{"compound": "clean Co(0001) surface", "system": "surface Co atom (bonded to 9 Co, and to I of the adsorbate; 0.1 Å above the adsorbate-free surface's top heavy atom; one of 4 alike) beside intact adsorbed SiH2I2, surface coverage 1.19 nm⁻²", "method": "RPBE ΔSCF on r2SCAN+rVV10 geometries", "remark": "its lab check passed, but had no case like this; at best metastable, as a reacted form is lower; about the mean of a spin-split line", "Co 2p3/2 relative binding energy (substrate line set to zero) [eV]": -0.19}